First-principles data

Within r2SCAN meta-GGA, the orthorhombic CoPd2Te2 (110) surface (Ibam) (top layer Pd, then Te) is found to have a local magnetic moment of the topmost Co atoms of 1.75 Bohr magnetons.
Within r2SCAN+U, the huntite-type NdFe3(BO3)4 (01-12) surface (top layer half a plane of O, then FeB, half a plane of O and O) (remark: 4f moments left out) is found to have a local magnetic moment of the topmost Fe atoms of 3.79 Bohr magnetons.